Calculations on a V_O center in 2H delafossite AlAgO2 with r²SCAN with HSE06 band edges (remark: further charges may be stable) yield a (2+/+) charge transition level above the VBM of 1.22 eV, a (2+/+) charge transition level below the CBM of 1.63 eV, a (+/0) charge transition level above the VBM of 1.68 eV and a (+/0) charge transition level below the CBM of 1.16 eV.

Calculations on an As_Ge center in cristobalite-like GeSe2 (I-42d) with hybrid DFT (HSE06) yield a (+/0) charge transition level above the VBM of 1.23 eV, a (+/0) charge transition level below the CBM of 1.23 eV, a (0/-) charge transition level above the VBM of 1.28 eV and a (0/-) charge transition level below the CBM of 1.18 eV.